DFT results

1. AlB2-type yttrium diboride: DFT-r2SCAN shear modulus μ 158 GPa, Young's modulus of elasticity 360 GPa
2. Hf-Ni-Zn compound HfNi2Zn3 (space group No. 191), (11-21) face, NSP calculation: DFT-r2SCAN surface formation energy 1.77 J m⁻²